Calculated properties

Compound  System  Theory  W–Ga nearest-neighbour bond length for charge +2 [Å]  W–Ga nearest-neighbour bond length for charge +1 [Å]  W–Ga nearest-neighbour bond length for charge 0 [Å]
GaSb  tungsten interstitial  DFT-HSE06  2.63  2.59  2.55